DFT results

A sheet of ScClI2 in C2/m (1 layer) was studied in HSE06+D3, where its IP equals 7.08 eV.

A (110) slab of Sn₂HgS₃ in I4/mmm (film thickness 11.5 Å) was studied in r2SCAN, where its IP equals 4.48 eV.

Within HSE06, a (010) slab of Rh₂S₃ in Pbcn (film thickness 6.0 Å) is found to have an IP of 5.80 eV.

A (112̄0) slab of FrNbF₆ in R3̄ (film thickness 8.1 Å) was studied in PBEsol, where its IP equals 9.49 eV.

Within HSE06, a (100) slab of RbTl₂F₇ in Cmmm (film thickness 3.4 Å) is found to have an IP of 10.14 eV.

A thin (100)-oriented layer of CsHSe (thickness t ≈ 10 Å (ordered-cell indices), Na substitution at the outermost Cs sites) was studied in HSE06, where its IP equals 5.55 eV.

Within r2SCAN, a (100) slab of ordered Cd₀.₂Hg₀.₈Se₀.₄Te₀.₆ in I4̄m2 (film thickness 9.0 Å) is found to have an IP of 5.32 eV.

A (112̄0) slab of BaVRuO₆ in P312 (film thickness 5.1 Å) was studied in r2SCAN (remark: not the ground state), where its IP equals 5.98 eV.